First-principles data

## gaseous LaCl3(AsH3), name: (arsine)trichlorolanthanum
ωB97M-V//ωB97X-D3(BJ) results
proportion of La 5d character in the extra electron's orbital in the optimised anion structure: 48 %
proportion of La 6s character in the extra electron's orbital in the optimised anion structure: 28 %
proportion of H 1s character in the extra electron's orbital in the optimised anion structure: 5 %
added-electron orbital character not attributable to occupied free-atom shells (geometry-optimized anion): 13 %
RMS orbital radius of the additional electron in the relaxed negative ion: 2.4 Å